{"formula": "orthorhombic N2 Sc1 Zr2", "sg": "Immm", "xc": "MACE-MPA-0 (machine-learned potential)", "bulk modulus B [GPa]": 141}
{"formula": "Y2RhGe", "sg": "Amm2", "case": "on the lattice of Y2AuGe", "xc": "hybrid DFT (HSE06)", "calculated energy band gap [eV]": 0.00}